{"compound": "tetragonal Ca5Pd4Ag", "space_group": "No. 123", "system": "(110) facet, film 9.9 angstroms in thickness", "method": "r2SCAN+D3(BJ)-ATM", "work function [eV]": 2.95}
{"compound": "tetragonal HfRhNiZn", "space_group": "No. 119", "system": "(100) facet, film 8.1 angstroms in thickness", "method": "GGA-PBEsol", "work function [eV]": 4.33}